First-principles data

According to PBEsol, a sheet of SnCdSSe has a softest optical mode frequency at q = 0 (negative if unstable) of 60.56 cm^-1.
According to r2SCAN+rVV10, ReSeTe (space group P-6m2, hexagonal) has a D(E) averaged from about 0.2 eV below to about 0.2 eV above E$_{F}$ of 0.920 states/eV per atom.
According to r2SCAN, Ca3BN2Br3 (space group R32) (+1% biaxial strain in the (0001) plane) has a mean atomic volume of 25.1 Å³/atom.
At the PBEsol level, a sheet of Pt$_{2}$STe (uniaxial Δa/a$_{0}$ = +1% at fixed transverse dimensions, with a the shortest lattice vector) shows a mean nearest-neighbour distance of 2.453 Å, a thickness between the outermost atoms of 3.836 Å, a shortest Te–X distance (X in the first shell) of 2.579 Å and a distance from Te to its farthest first-shell neighbor of 2.580 Å.
At the PBE level, AlGaNP (space group Pmm2, orthorhombic) (biaxial ε$_{∥}$ = -0.5%, (010) plane) shows a mean atomic volume of 15.4 Å³/atom.
According to PBE, Ga$_{2}$PAs (space group P3m1, trigonal) has a density ρ of 4.580 g/cm3, a mean nearest-neighbour distance of 2.414 Å, a lattice parameter along the a axis of 3.964 Å, a c-axis lattice parameter of 6.535 Å and an average of the 4 shortest interatomic distances from the Ga site of 2.436 Å.
According to PBE, Nb3Mo5N8 (space group Cm) has a shortest N–X distance (X in the first shell) of 2.172 Å and a distance from N to its farthest first-shell neighbor of 2.235 Å.
At the PBE+D3 level, indium gallium aluminum antimonide (In$_{2}$GaAl$_{2}$Sb$_{5}$) (space group R3m, rhombohedral) (uniaxial strain ∥ [1-100]: +0.5%) shows a strain energy of 0.154 meV/atom and a σ$_{uniaxial}$ (tensile > 0) of 0.314 GPa.
At the PBEsol level, yttrium scandium nitride (YSc$_{5}$N$_{6}$) (space group P-3m1, trigonal) shows a lattice parameter along the a axis of 3.209 Å, a c-axis lattice parameter of 15.72 Å, a density ρ of 4.709 g/cm3, a mean nearest-neighbour distance of 2.262 Å, a shortest N–X distance (X in the first shell) of 2.253 Å and a distance from N to its farthest first-shell neighbor of 2.352 Å.
According to PBE, HfGeO4 (space group Pnc2) has a calculated energy band gap of 3.03 eV.
At the PBE level, indium gallium phosphide (In$_{3}$GaP$_{4}$) (space group I-43m, cubic) (remark: without LO-TO splitting) shows a highest phonon wavenumber at q = 0 (without LO–TO splitting) of 296 cm^-1.
According to rigid-ion Morse (force field), zirconium titanate (space group R-3m, rhombohedral) (external pressure of 6 GPa) has a mean atomic volume of 10.3 Å³/atom.